DFT (r2SCAN) gives dissolved Re in TiSi (Pnma) (rich limits set by the pure elements or spontaneous vacancies, ignoring other compounds) (remark: this method missed its lab check) an equilibrium activation energy of diffusion by Ti vacancies, from its most stable site (Ti-rich) of 7.52 eV and an equilibrium activation energy of diffusion by Ti vacancies, from its most stable site (Si-rich) of 4.91 eV.
PBEsol on r2SCAN geometries predicts that dissolved Ru in TiSi2 (Cmcm) (rich limits set by the pure elements or spontaneous vacancies, ignoring other compounds) (remark: the same calculation in r2SCAN missed its lab check; this route is in doubt) has an equilibrium activation energy of diffusion by Ti vacancies, from its most stable site (Ti-rich) of 10.14 eV and an equilibrium activation energy of diffusion by Ti vacancies, from its most stable site (Si-rich) of 5.29 eV.
DFT (r2SCAN) predicts that dissolved V in TiB2 (P6/mmm) (rich limits set by the pure elements or spontaneous vacancies, ignoring other compounds) (remark: this method missed its lab check; may not be converged with the cell's size; this route is in doubt) has an equilibrium activation energy of diffusion by Ti vacancies, from its most stable site (Ti-rich) of 10.93 eV and an equilibrium activation energy of diffusion by Ti vacancies, from its most stable site (B-rich) of 7.57 eV.
RPBE on r2SCAN geometries gives solute Na atoms in cubic TiRu (Pm-3m) (chemical potentials bounded by the elemental phases or spontaneous vacancy formation, competing compounds not considered) (remark: the same calculation in r2SCAN missed its lab check; may not be converged with the cell's size; this route is in doubt) an equilibrium activation energy of diffusion by Ti vacancies, from its most stable site (Ru-rich) of 4.61 eV and an equilibrium activation energy of diffusion by Ti vacancies, from its most stable site (Ti-rich) of 6.91 eV.